formula & system & functional & remark & result \\
\hline
hydroxyl-covered (0001) face of alpha-Al$_{2}$O$_{3}$ bearing 15.3 bridged OH groups per square nanometre & C atom (in C4H10AlO3; bonded to 3 H and C) of the adsorbed product of the step O-AlEt2* + O3 → O-AlEt(CH2CH2-OOOH)* (earlier: AlEt3 monomer binds at O-H and loses Et as C2H6), θ = 0.73 nm⁻² & r2SCAN ΔSCF on r2SCAN+rVV10 geometries & not checked against measurements; the product may have lower forms & C 1s binding energy shift relative to C bonded to 3 H and C in gas-phase AlEt3 -1.78 eV; initial-state part of the C 1s binding-energy shift relative to C bonded to 3 H and C in gas-phase AlEt3 -0.94 eV; final-state part of the C 1s XPS binding-energy shift relative to C bonded to 3 H and C in isolated AlEt3 -0.84 eV \\
HfO$_{2}$ (amorphous, bare surface) & C atom (in C5H7O2; bonded to 3 H and C; one of 2 alike) of reacted acetylacetone (enol) (split into C5H7O2 (on Hf) and H (on O)), θ = 0.84 nm⁻² & r2SCAN ΔSCF on r2SCAN+rVV10 geometries & not checked against measurements; one small patch, and a learned potential made the glass; other products may be lower & C 1s chemical shift relative to C bonded to 3 H and C in gas-phase Hacac, mean of 2 such atoms -0.05 eV; initial-state part of the C 1s shift (relative to C bonded to 3 H and C in gaseous Hacac, a mean over 2 such atoms) 0.99 eV; final-state (screening) part of the C 1s shift (relative to C bonded to 3 H and C in gaseous Hacac, a mean over 2 such atoms) -1.04 eV \\
model 4 of a 4H-SiC slab with SiO$_{2}$-covered polar surfaces & C atom (bonded to 1 H at 1.09 Å and 3 C at 1.63 to 1.65 Å; bonded to the added H; 0.9 Å into the 4H-SiC from the interface at the Si face (0001) of 4H-SiC) at a regular C-C bond with added 2 H (charge +2; 0.1 Å into the 4H-SiC from the interface at the Si face (0001) of 4H-SiC) in a stack & HSE06 ΔSCF & atoms' shifts narrowly missed their lab check; one small model of the interface; a bond of the stack has broken; the named bond stays whole, and another breaks & E$_{B}$(C 1s) − ⟨E$_{B}$⟩(C 1s inside defect-free 4H-SiC) 3.72 eV \\
a-SiO$_{2}$ (4.1 F/nm²) & C atom (bonded to 3 H and C) of intact adsorbed BuNH2, θ = 0.69 nm⁻² & PBEsol ΔSCF on r2SCAN+rVV10 geometries & not checked against measurements; one small patch, and a learned potential made the glass; the surface is metastable, as it has a lower form & core-level C 1s binding-energy shift (relative to C bonded to 3 H and C in gaseous BuNH2) 0.18 eV \\
bare (0001) face of beta-Si$_{3}$N$_{4}$ & C atom (in C12H9Co2O6; bonded to 2 C and 2 Co) of reacted dicobalt hexacarbonyl tert-butylacetylene (split into C12H9Co2O6 (on N and Si) and H (on N)), θ = 0.67 nm⁻² & HSE06 ΔSCF on r2SCAN+rVV10 geometries & not checked against measurements; the surface is metastable, as it has a lower form; other products may be lower & core-level C 1s binding-energy shift (relative to C bonded to 2 C and 2 Co in gaseous CCTBA) -0.77 eV \\
clean Al(111) surface & C atom (in CH3; bonded to 3 H, and to Al of the surface) of the adsorbed product of the step OMe* → O* + CH3* (earlier: OMe is adsorbed alone), θ = 0.91 nm⁻² & PBEsol ΔSCF on r2SCAN+rVV10 geometries & not checked against measurements; the product may have lower forms & core-level C 1s binding-energy shift (relative to C bonded to 3 H and O in gaseous MeOH, after adding the adsorbate-free surface's work function) -4.94 eV \\
hydroxylated (0001) surface of hexagonal La$_{2}$O$_{3}$ with 10.0 OH groups per nm² & C atom (in C2H3O2; bonded to 3 H and C) of reacted acetic acid (split into C2H3O2 (on La) and H (on O)), θ = 0.83 nm⁻² & HSE06 ΔSCF on r2SCAN+rVV10 geometries & not checked against measurements; one of several forms of this termination; the surface is metastable, as it has a lower form; other products may be lower; a little less sure, as it converged slowly & C 1s XPS chemical shift referenced to the C atom bonded to C and 3 H in the free AcOH molecule -2.13 eV \\
clean Ru(0001) surface & C atom (bonded to 2 H, N and C; one of 8 alike) of intact adsorbed Hf(NEt2)4, θ = 0.63 nm⁻² & r2SCAN ΔSCF on r2SCAN+rVV10 geometries & not checked against measurements & core-level C 1s binding-energy shift (relative to C bonded to 2 H, N and C in gaseous Hf(NEt2)4, a mean over 8 such atoms, after adding the adsorbate-free surface's work function) -0.05 eV; initial-state part of the C 1s shift (relative to C bonded to 2 H, N and C in gaseous Hf(NEt2)4, a mean over 8 such atoms, after adding the adsorbate-free surface's work function) 2.03 eV; final-state (screening) part of the C 1s shift (relative to C bonded to 2 H, N and C in gaseous Hf(NEt2)4, a mean over 8 such atoms, after adding the adsorbate-free surface's work function) -2.08 eV \\
hydroxylated anatase TiO$_{2}$(001) slab with 4.7 terminally bound OH per nm² of surface & C atom (in C8H20N2Ti; bonded to 2 H, N and C; one of 4 alike) of the adsorbed product of the step O-H* + O-Ti(NEt2)3* → (O)2Ti(NEt2)2* + HNEt2 (earlier: Ti(NEt2)4 binds at O-H and loses NEt2 as HNEt2), θ = 0.78 nm⁻² & r2SCAN ΔSCF on r2SCAN+rVV10 geometries & not checked against measurements; the real surface's full reconstruction is left out; the product may have lower forms & core-level C 1s binding-energy shift (relative to C bonded to 2 H, N and C in gaseous Ti(NEt2)4) 0.33 eV; initial-state part of the C 1s shift (relative to C bonded to 2 H, N and C in gaseous Ti(NEt2)4) 1.18 eV; final-state (screening) part of the C 1s shift (relative to C bonded to 2 H, N and C in gaseous Ti(NEt2)4) -0.85 eV \\
clean InP(110) surface & C atom (in C2H6Al; bonded to 3 H and Al; C-Al 1.98 Å) of the adsorbed product of the step AlMe3 → AlMe2* + Me*, θ = 0.68 nm⁻² & r2SCAN ΔSCF on r2SCAN+rVV10 geometries & not checked against measurements; the product may have lower forms & C 1s binding energy shift relative to C bonded to 3 H and Al in gas-phase trimethylaluminum -0.91 eV; initial-state term of the carbon 1s core-level shift (CLS), taking carbon bonded to 3 H and Al in an isolated Al(CH₃)₃ molecule as zero 1.14 eV; screening contribution to the C 1s CLS relative to gas-phase trimethylaluminum (C bonded to 3 H and Al) -2.05 eV \\
clean GaAs(110) surface & C atom (in C4H10Ga; bonded to 3 H and C; one of 2 alike) of reacted GaEt3 (split into C4H10Ga (on As) and C2H5 (on Ga)), θ = 0.74 nm⁻² & PBEsol ΔSCF on r2SCAN+rVV10 geometries & not checked against measurements; other products may be lower & C 1s XPS chemical shift vs. C bonded to 3 H and one C in gaseous TEGa -0.92 eV \\
fluorinated wurtzite ZnO(10-10), with 11.9 F per nm² & C atom (bonded to O and 2 C; one of 2 alike) of intact adsorbed hexafluoroacetylacetone (enol), coverage 0.75 per nm² & r2SCAN ΔSCF on r2SCAN+rVV10 geometries & not checked against measurements; the surface is metastable, as it has a lower form; at best metastable, as a reacted form is lower; a bond of the surface opens; less sure, as electrons probably drifted into a level that the hole pulls down & core-level C 1s binding-energy shift (relative to C bonded to O and 2 C in gaseous Hhfac, a mean over 2 such atoms) -0.02 eV; final-state (screening) part of the C 1s shift (relative to C bonded to O and 2 C in gaseous Hhfac, a mean over 2 such atoms) -1.39 eV \\
bare TiN(100) & C atom (bonded to 3 H and C; one of 4 alike) of intact adsorbed Si(OEt)4, coverage 0.86 per nm² & r2SCAN ΔSCF on r2SCAN+rVV10 geometries & not checked against measurements; the hole is probably overscreened in this small cell & core-level C 1s binding-energy shift (relative to C bonded to 3 H and C in gaseous Si(OEt)4, after adding the adsorbate-free surface's work function) -1.48 eV; final-state (screening) part of the C 1s shift (relative to C bonded to 3 H and C in gaseous Si(OEt)4, after adding the adsorbate-free surface's work function) -1.92 eV \\
4H-SiC & scandium atom occupying a silicon lattice site paired with a titanium atom occupying a silicon lattice site, 4H polytype, charge -1, on the Si site with 4 C at 1.88 to 1.89 Å, atom: C with 2 Si at 1.81 to 1.82 Å, 1 Ti at 1.92 Å and 1 Sc at 2.10 Å, 1.9 Å from the defect & HSE06 ΔSCF on r2SCAN geometries & such values missed their lab check & C 1s core-level shift relative to the same site in the perfect crystal -1.60 eV; C 1s core-level shift with respect to the site-averaged pristine bulk value -1.62 eV \\
bare Ir(111) & C atom (bonded to 3 H and C) of intact adsorbed HNEtMe, coverage 0.98 per nm² & r2SCAN ΔSCF on r2SCAN+rVV10 geometries & not checked against measurements & core-level C 1s binding-energy shift (relative to C bonded to 3 H and C in gaseous HNEtMe, after adding the adsorbate-free surface's work function) -0.58 eV; initial-state part of the C 1s shift (relative to C bonded to 3 H and C in gaseous HNEtMe, after adding the adsorbate-free surface's work function) 1.66 eV; final-state (screening) part of the C 1s shift (relative to C bonded to 3 H and C in gaseous HNEtMe, after adding the adsorbate-free surface's work function) -2.24 eV \\
clean (-111) face of ZrO$_{2}$ in the monoclinic phase & C atom (in C4H9S; bonded to 2 H and 2 C; 2.7 Å above the adsorbate-free surface's top heavy atom) of reacted BuSH (split into C4H9S (on Zr) and H (on O)), θ = 0.75 nm⁻² & PBEsol ΔSCF on r2SCAN+rVV10 geometries & not checked against measurements; other products may be lower & core-level C 1s binding-energy shift (relative to C bonded to 2 H and 2 C in gaseous BuSH, 1.52 and 1.53 Å from its heavy neighbours) -1.02 eV \\
bare Pt(111) & C atom (in CO; bonded to O, and to 3 Pt of the surface; one of 2 alike) of the adsorbed product of the step Co(C5H5)(CO)* → Co(C5H5)* + CO* (earlier: CoCp(CO)2 dissociates at its bond to CO), coverage 0.94 per nm² & PBEsol ΔSCF on r2SCAN+rVV10 geometries & not checked against measurements; the program warned about the relaxation's electronic state; the product may have lower forms & C 1s binding energy shift vs. C bound to O and Co in gaseous CpCo(CO)2 (adsorbate-free surface's work function added) -1.14 eV \\
dimerized (100) face of Si$_{0.5}$Ge$_{0.5}$, each dimer carrying OH on its silicon atom and H on its germanium atom, with the OH groups zigzagging from side to side along the row & C atom (in C11H24N3Zr; bonded to H, 2 C and Zr; one of 5 alike) of reacted ZrCp(NMe2)3 (turned into C11H24N3Zr (with H from the slab, on O)), θ = 0.82 nm⁻² & HSE06 ΔSCF on r2SCAN+rVV10 geometries & not checked against measurements; one random arrangement of the alloy; other products may be lower & carbon 1s core-level binding-energy shift relative to carbon bonded to H, 2 carbon and Zr in gaseous cyclopentadienyltris(dimethylamino)zirconium -0.54 eV \\
bare W(110) & C atom (bonded to 3 C, and to W of the surface) of intact adsorbed Ru(EtCp)2, coverage 0.88 per nm² & r2SCAN ΔSCF on r2SCAN+rVV10 geometries & not checked against measurements; partly dissociated, with a bond stretched by over 18% & core-level C 1s binding-energy shift (relative to C bonded to 3 C and Ru in gaseous Ru(EtCp)2, after adding the adsorbate-free surface's work function) -1.25 eV; initial-state part of the C 1s shift (relative to C bonded to 3 C and Ru in gaseous Ru(EtCp)2, after adding the adsorbate-free surface's work function) 1.25 eV; final-state (screening) part of the C 1s shift (relative to C bonded to 3 C and Ru in gaseous Ru(EtCp)2, after adding the adsorbate-free surface's work function) -2.50 eV \\
clean bixbyite Y$_{2}$O$_{3}$(111) surface & C atom (in C5HF6O2; bonded to H and 2 C) of reacted hexafluoroacetylacetone (enol) (split into C5HF6O2 (on Y) and H (on O)), θ = 0.52 nm⁻² & r2SCAN ΔSCF on r2SCAN+rVV10 geometries & not checked against measurements; other products may be lower; less sure, as electrons probably drifted into a level that the hole pulls down & C 1s core-level shift relative to C bonded to H and 2 C in gas-phase Hhfac -1.42 eV; final-state (screening) part of the C 1s shift (relative to C bonded to H and 2 C in gaseous Hhfac) -1.30 eV \\
amorphous Ta2O5 with 4.7 OH per nm² & C atom (in C8H20N2OTa; bonded to 3 H and C; C-C 1.53 Å; one of 4 alike) of the adsorbed product of the step O-Ta(NtBu)(NEt2)2* + H2O → O-Ta(NtBu)(NEt2)(OH)* + HNEt2 (earlier: Ta(NtBu)(NEt2)3 binds at O-H and loses NEt2 as HNEt2), coverage 0.79 per nm² & PBEsol ΔSCF on r2SCAN+rVV10 geometries & not checked against measurements; one small patch, and a learned potential made the glass; the surface is metastable, as it has a lower form; the product may have lower forms & core-level C 1s binding-energy shift (relative to C bonded to 3 H and C in gaseous Ta(NtBu)(NEt2)3, C-C 1.53 Å) -0.85 eV \\
bare CoSi2(111), ending in a Si-Co-Si trilayer & C atom (bonded to 3 H and Al) of intact adsorbed AlMeCl2, coverage 0.91 per nm² & PBEsol ΔSCF on r2SCAN+rVV10 geometries & not checked against measurements; at best metastable, as a reacted form is lower & core-level C 1s binding-energy shift (relative to C bonded to 3 H and Al in gaseous AlMeCl2, after adding the adsorbate-free surface's work function) -2.06 eV \\
clean Cu(111) surface & C atom (bonded to H and 2 C, and to Cu of the surface; one of 3 alike) of intact adsorbed (1,3-cyclohexadiene)(methylcyclopentadienyl)iridium, θ = 0.67 nm⁻² & PBEsol ΔSCF on r2SCAN+rVV10 geometries & not checked against measurements; partly dissociated, with a bond stretched by over 18% & core-level C 1s binding-energy shift (relative to C bonded to H, 2 C and Ir in gaseous Ir(MeCp)(chd), a mean over 3 such atoms, after adding the adsorbate-free surface's work function) -1.24 eV \\
bare rutile SnO2(110) & C atom (in C5H7O2; bonded to H and 2 C) of reacted acetylacetone (enol) (split into C5H7O2 (on Sn) and H (on O)), coverage 0.78 per nm² & PBEsol ΔSCF on r2SCAN+rVV10 geometries & not checked against measurements; other products may be lower & C 1s core-level shift with respect to the C bound to H and 2 C atoms in gaseous Hacac -0.12 eV \\